Crystal, Case, Method, Remark, Quadrupole coupling C_Q of ⁷¹Ga [MHz]
low-density a-InGaZnO4 model with ρ = 5.24 g·cm⁻³, "Ga atom (bonded to 4 O; 3.38 Å from the defect) at an O vacancy holding two H (charge 0; as two H on metals; the missing O was bonded to 2 In and 2 Zn; nearest metals Zn at 2.1 Å, In at 2.2 Å, Zn at 2.6 Å, In at 3.2 Å and Ga at 3.4 Å)", HSE06 on r2SCAN geometries, such values missed their lab check; a learned potential made the glass; includes a lasting rearrangement of the glass, 16.1